Computed values

According to r2SCAN ΔSCF on HSE06 geometries, a Si atom (bonded to 3 O at 1.66 to 1.71 Å and 1 Si at 2.48 Å; 1.3 Å from the defect's centre; 5.4 Å into the amorphous SiO2 from the interface) at an O vacancy (charge 0; 5.4 Å into the amorphous SiO2 from the interface) in a stack of SiO₂ film on (11̄00)-oriented 4H-SiC (remark: atoms' shifts narrowly missed their lab check; one small model of the interface; the frozen core made Si's shifts 12% too large in test molecules; includes this model's interface dipole) has a Si 2p core-level shift (CLS) referenced to the average binding energy inside the 4H-SiC with the defect absent of 2.48 eV.

At the HSE06 ΔSCF level, a Si atom (bonded to 1 H at 1.67 Å and 4 Si at 2.35 to 2.53 Å; bonded to the added H; 8.4 Å into the Si from the interface) at interstitial H (charge -1; 7.4 Å into the Si from the interface) in a stack of Al2O3 on Si(001) (remark: atoms' shifts narrowly missed their lab check; one small model of the interface; the frozen core made Si's shifts 12% too large in test molecules) shows a change in the same atom's Si 2p binding energy on introducing the defect of -0.49 eV.

According to HSE06 ΔSCF on r2SCAN geometries, Ti on Si's site next to interstitial H in 4H-SiC (space group P63mc) (4H polytype, charge -1, on the Si site with 4 C at 1.88 to 1.89 Å, atom: Si with 4 C at 1.86 to 1.92 Å, 1.9 Å from the defect) (remark: such values missed their lab check; the frozen core may make Si's shifts 10 to 20% too large) has a Si 2p binding energy shift with respect to the corresponding site in the pristine bulk of -0.45 eV and a ΔE_B(Si 2p) relative to the perfect-crystal Si site average of -0.47 eV.

According to PBEsol ΔSCF on HSE06 geometries, a Si atom (bonded to 4 O at 1.58 to 1.70 Å; 4.7 Å from the defect's centre; 1.0 Å into the amorphous SiO2 from the interface) at an O vacancy with added 2 H (charge +4; 0.4 Å into the amorphous SiO2 from the interface) in a stack of o-Hf₀.₅Zr₀.₅O₂(100)/a-SiO₂ heterostructure (remark: atoms' shifts narrowly missed their lab check; one small model of the interface; the alloy is an ordered stand-in; the passivant doesn't stay bonded at the defect; the frozen core made Si's shifts 12% too large in test molecules) has a Si 2p CLS vs. mean BE inside defect-free a-SiO₂ of 0.83 eV, a ΔE_init(Si 2p) relative to the mean binding energy inside defect-free a-SiO₂ of 1.26 eV and a total minus initial-state Si 2p BE shift, both measured from the mean line inside the amorphous SiO₂ with the defect absent of -0.43 eV.